Calculated properties

Cu6SnMoSe4S4 (Imm2, No. 44); r2SCAN; hole conductivity effective mass (directional harmonic mean) 0.390 mₑ
CuGePTe (R3m); SevenNet-0 (machine-learned potential); lowest q = 0 optical phonon frequency ν_opt (minus sign if imaginary) 33.97 1/cm